Computed values

Q: What does r²SCAN+rVV10 give for Mg,O-codoped wurtzite AlN with 2.08% of the cation sites occupied by Mg and 2.08% of the anion sites by O (stress-free, one quasi-random Al47MgN47O cell)?
A: The stiffened longitudinal acoustic velocity along c is 11.11 km/s.

Q: What does r2SCAN give for a Ga atom (bonded to 5 O; 3.77 Å from the defect) at interstitial H (charge -1; as a hydroxyl; nearest metals Ga at 2.0 Å, Ga at 2.5 Å, Ga at 2.5 Å, Ga at 3.1 Å and Ga at 3.7 Å) in Ga₂O₃ (amorphous) (remark: not checked against measurements; a learned potential made the glass; metals trap two of the electrons, and in HSE06 such forms are almost never as stable as charge +1; without the cell's charged background, about 0.2 eV higher per unit of positive charge; with the core hole its sign may differ)?
A: The initial-state contribution to the Ga 1s binding energy shift from the average over Ga atoms in the defect-free film is -0.19 eV and the Ga 1s binding energy shift in the initial-state approximation, relative to the same atom without the defect is 0.05 eV.